| Compound | System | Theory | Remark | E_ads for reactive adsorption from the gas phase (negative if exothermic) [eV] |
|---|---|---|---|---|
| Cl₂ adsorbed on Ge(100)-(2×1) with one OH and one H per dimer, all OH on the same side of the row | coverage 0.78 per nm², reacted: split into Cl (on Ge) and Cl (unbound), 1 Cl-Cl bond opened | RPBE-D3//r2SCAN+rVV10 | not checked against measurements; other products may be lower | -2.99 |
| ZnEt2 adsorbed on fluorinated α-Al2O3(1-102), with 8.2 terminal F and 8.2 bridging F per nm² | coverage 0.82 per nm², reacted: split into ZnC2H5 (on F) and C2H5 (on Al), 1 Zn-C bond opened | r2SCAN+rVV10 | not checked against measurements; the surface is metastable, as it has a lower form; other products may be lower | -2.47 |
| EtOH adsorbed on bare amorphous HfO2 | coverage 0.84 per nm², reacted: split into C2H5O (on Hf) and H (on O), 1 O-H bond opened | rev-vdW-DF2//r2SCAN+rVV10 | not checked against measurements; one small patch, and a learned potential made the glass; other products may be lower | -1.87 |
| ClF3 adsorbed on bare Al(111) | coverage 0.91 per nm², reacted: split into Cl (on Al) and 3 × F (on Al), 3 Cl-F bonds opened | vdW-DF2 | the same calculation in r2SCAN+rVV10 missed its lab check; the slab relaxes otherwise than in r2SCAN+rVV10 | -14.27 |
| Sn(NMe2)4 adsorbed on fluorinated rutile SnO2(110), with 4.7 terminal F and 4.7 bridging F per nm² | coverage 0.78 per nm², reacted: its Sn on 2 F, rearranged, and in the adsorbate 1 Sn-N bond opened and 1 N-N bond formed | rev-vdW-DF2//r2SCAN+rVV10 | not checked against measurements; electrons probably enter the slab's conduction band, so it's sensitive to the cell and method; depends on the slab's thickness; other products may be lower | -2.78 |
| acetylacetone (enol) adsorbed on GaN(0001), with H on three in four of the top Ga atoms | coverage 0.95 per nm², reacted: C5H9O2 (with H from the surface, on Ga) | rev-vdW-DF2//r2SCAN+rVV10 | not checked against measurements; the slab has an unscreened polarization field; other products may be lower | -1.69 |
| CF₄/β-Si₃N₄(0001) adsorption system, bare surface | coverage 0.67 per nm², reacted: split into CF2 (on N) and 2 × F (on Si), 2 C-F bonds opened | HSE06-D3//r2SCAN+rVV10 | not checked against measurements; the surface is metastable, as it has a lower form; other products may be lower | -5.47 |
| InMe3 adsorbed on AlN(0001), with three F for every four top Al atoms | coverage 1.00 per nm², reacted: split into InC2H6 (on Al and F) and CH3 (on Al), 1 In-C bond opened | RPBE-D3//r2SCAN+rVV10 | not checked against measurements; the slab has an unscreened polarization field; other products may be lower | -2.95 |
| MoO₂Cl₂ on the bare copper (110) surface | coverage 0.93 per nm², reacted: split into MoO2Cl (on Cu) and Cl (on Cu), 1 Mo-Cl bond opened | r2SCAN+rVV10 | this method missed its lab check; other products may be lower | -3.09 |
| SiH₂Cl₂ adsorbate on a clean TiO₂(001) substrate (anatase phase) | coverage 0.78 per nm², reacted: split into SiH2Cl (on O and Ti) and Cl (on Ti), 1 Si-Cl bond opened | r2SCAN+rVV10 | not checked against measurements; the real surface's reconstruction is left out; the surface is metastable, as it has a lower form; other products may be lower | -2.68 |
| BCl₃ adsorbed on unpassivated 4H-SiC(11-20) | coverage 0.93 per nm², reacted: split into BCl2 (on C and Si) and Cl (on Si), 1 B-Cl bond opened | HSE06-D3//r2SCAN+rVV10 | the same calculation in r2SCAN+rVV10 missed its lab check; other products may be lower | -3.69 |
| SiH2(NHtBu)2 adsorbed on bare Pd(111) | coverage 0.61 per nm², reacted: split into SiC8H20N2 (on Pd) and 2 × H (on Pd), 2 Si-H bonds opened | vdW-DF2 | the same calculation in r2SCAN+rVV10 missed its lab check | -2.31 |
| acetic acid adsorbed on bare Si(111), with adatoms and rest atoms (2×2) | coverage 0.65 per nm², reacted: 1 of its O on 1 Si, 1 of its C on 1 Si, inserted into a surface bond, and in the surface 1 Si-Si bond opened | RPBE-D3//r2SCAN+rVV10 | the same calculation in r2SCAN+rVV10 missed its lab check; other products may be lower | -0.97 |